At the r2SCAN level, BaSrPt10 (Pmmm) shows an imaginary dielectric function ε2 (interband only) at 0.5 eV of 99, an imaginary dielectric function ε2 (interband only) at 0.75 eV of 53, an imaginary dielectric function ε2 (interband only) at 1 eV of 45, an imaginary dielectric function ε2 (interband only) at 1.25 eV of 39, an imaginary dielectric function ε2 (interband only) at 1.5 eV of 29 and an imaginary dielectric function ε2 (interband only) at 2 eV of 22.

According to r2SCAN, B4 Hf1 V1 (Immm) has an imaginary dielectric function ε2 (interband only) at 0.5 eV of 29, an imaginary dielectric function ε2 (interband only) at 0.75 eV of 31, an imaginary dielectric function ε2 (interband only) at 1 eV of 26, an imaginary dielectric function ε2 (interband only) at 1.25 eV of 24, an imaginary dielectric function ε2 (interband only) at 1.5 eV of 23 and an imaginary dielectric function ε2 (interband only) at 2 eV of 18.

According to r2SCAN, Co1 Mo1 Ti1 V1 (P4mm) has an imaginary dielectric function ε2 (interband only) at 3 eV of 25 and an imaginary dielectric function ε2 (interband only) at 5 eV of 13.

According to r2SCAN, Mg8PdAu2 (Immm) has an imaginary dielectric function ε2 (interband only) at 3 eV of 9.6 and an imaginary dielectric function ε2 (interband only) at 5 eV of 2.5.